Calculated properties

1. bare monoclinic ZrO2(001), ordered monolayer of the amine C8H19N (R-NH2 → RNH2*, R = octyl): r2SCAN+rVV10 on rev-vdW-DF2 geometries (remark: not checked against measurements; the surface may rebuild to a lower form; a small difference, which magnifies errors; at one density or more, includes a rearrangement of the surface) incremental reaction energy per added molecule (2.48 → 3.73 nm⁻², negative if exothermic) -1.9 eV
2. bare tetragonal SrTiO3(001), SrO-ended, ordered monolayer of the carboxylic acid C11H5F17O2 (R-COOH → RCOO* + H*, R = 1H,1H,2H,2H-perfluorodecyl, H* on a surface anion): optB88-vdW on rev-vdW-DF2 geometries (remark: not checked against measurements; a small difference, which magnifies errors) incremental reaction energy per added molecule (1.65 → 2.20 nm⁻², negative if exothermic) -2.8 eV, incremental reaction energy per added molecule (2.20 → 3.30 nm⁻², negative if exothermic) -3.3 eV
3. bare Ta(110), ordered monolayer of the carboxylic acid C12H25NO2 (R-COOH → RCOO* + ½ H2, R = 11-aminoundecyl): BEEF-vdW on rev-vdW-DF2 geometries (remark: not checked against measurements; a small difference, which magnifies errors; at one density or more, a carboxylate has bent over, and binds through its carbon too) incremental reaction energy per added molecule (3.72 → 4.35 nm⁻², negative if exothermic) -3.0 eV, incremental reaction energy per added molecule (4.35 → 5.21 nm⁻², negative if exothermic) -2.7 eV
4. bare Pt(111) surface, ordered monolayer of the phosphonic acid C18H39O3P (R-PO(OH)2 → RPO3* + H2, R = octadecyl): r2SCAN+rVV10 on rev-vdW-DF2 geometries (remark: not checked against measurements; a small difference, which magnifies errors) incremental reaction energy per added molecule (3.75 → 4.28 nm⁻², negative if exothermic) -2.3 eV, incremental reaction energy per added molecule (4.28 → 5.00 nm⁻², negative if exothermic) -0.7 eV
5. HfO₂(001) (monoclinic, clean surface), ordered monolayer of the thiol C6H5F9S (R-SH → RS* + H*, R = 1H,1H,2H,2H-perfluorohexyl, H* on a surface anion): BEEF-vdW on rev-vdW-DF2 geometries (remark: not checked against measurements; the surface may rebuild to a lower form; a small difference, which magnifies errors; at one density or more, includes a rearrangement of the surface) incremental reaction energy per added molecule (1.90 → 2.53 nm⁻², negative if exothermic) -1.4 eV
6. bare NiAl(110), ordered monolayer of the phosphonic acid C18H39O3P (R-PO(OH)2 → RPO3H* + ½ H2, R = octadecyl): rev-vdW-DF2 (remark: not checked against measurements; a small difference, which magnifies errors) incremental reaction energy per added molecule (3.46 → 4.33 nm⁻², negative if exothermic) -4.4 eV
7. pristine TiN(100), ordered monolayer of the alcohol C10H5F17O (R-OH → RO* + ½ H2, R = 1H,1H,2H,2H-perfluorodecyl): r2SCAN+rVV10 on rev-vdW-DF2 geometries (remark: not checked against measurements; a small difference, which magnifies errors) incremental reaction energy per added molecule (2.80 → 3.20 nm⁻², negative if exothermic) -3.2 eV, incremental reaction energy per added molecule (3.20 → 3.74 nm⁻², negative if exothermic) -2.1 eV
8. bare Al(111) surface, ordered monolayer of the sulfonic acid C12H26O3S (R-SO3H → RSO3* + ½ H2, R = dodecyl): BEEF-vdW on rev-vdW-DF2 geometries (remark: not checked against measurements; a thicker slab binds a little more weakly; a small difference, which magnifies errors) incremental reaction energy per added molecule (3.63 → 4.15 nm⁻², negative if exothermic) -1.6 eV, incremental reaction energy per added molecule (4.15 → 4.84 nm⁻², negative if exothermic) -0.7 eV
9. bare WC(0001), ending in W, ordered monolayer of the phosphonic acid C4H11O3P (R-PO(OH)2 → RPO3H* + ½ H2, R = butyl): rev-vdW-DF2 (remark: not checked against measurements; a small difference, which magnifies errors) incremental reaction energy per added molecule (3.42 → 3.90 nm⁻², negative if exothermic) -4.0 eV, incremental reaction energy per added molecule (3.90 → 4.55 nm⁻², negative if exothermic) -4.2 eV
10. bare rutile GeO2(110), ordered monolayer of the sulfonic acid C8H18O3S (R-SO3H → RSO3* + H*, R = octyl, H* on a surface anion): r2SCAN+rVV10 on rev-vdW-DF2 geometries (remark: not checked against measurements; sensitive to the slab's thickness; a small difference, which magnifies errors) incremental reaction energy per added molecule (2.80 → 3.74 nm⁻², negative if exothermic) -1.6 eV
11. rutile TiO₂, clean (110) surface, ordered monolayer of the carboxylic acid C13H26O2 (R-COOH → RCOO* + H*, R = dodecyl, H* on a surface anion): optB88-vdW on rev-vdW-DF2 geometries (remark: not checked against measurements; sensitive to the slab's thickness; a small difference, which magnifies errors; at one density or more, not every molecule is bonded to the surface; at one density or more, protons moved, so the layer isn't quite the equation's product) incremental reaction energy per added molecule (3.49 → 5.23 nm⁻², negative if exothermic) -2.3 eV
12. pristine RuAl(110), ordered monolayer of the phosphonic acid C6H2F5O3P (R-PO(OH)2 → RPO3H* + ½ H2, R = pentafluorophenyl): r2SCAN+rVV10 on rev-vdW-DF2 geometries (remark: not checked against measurements; r2SCAN+rVV10's magnetism here may be an artefact; a small difference, which magnifies errors) incremental reaction energy per added molecule (2.66 → 3.19 nm⁻², negative if exothermic) -3.6 eV, incremental reaction energy per added molecule (3.19 → 3.99 nm⁻², negative if exothermic) -2.6 eV